Computed values

formula; symmetry; theory; remark; result
Mn4Zn3GaPb4; Amm2; PET-OMat-S (machine-learned potential); not the ground state; "G_VRH 26.55 GPa; VRH Young's modulus 65.83 GPa; Poisson's ratio (Voigt–Reuss–Hill average) 0.240; longitudinal acoustic velocity (polycrystalline average) 2.886 km s⁻¹; transverse wave speed cT in a polycrystalline solid 1.689 km s⁻¹; θD from elastic constants 207.0 K"
ordered AlAs0.5Sb0.5; #156; DFT (PBEsol); -; "G_VRH 31.90 GPa; VRH Young's modulus 81.44 GPa; stiffness matrix element C11 107.0 GPa; stiffness matrix element C12 41.29 GPa; stiffness matrix element C13 31.04 GPa"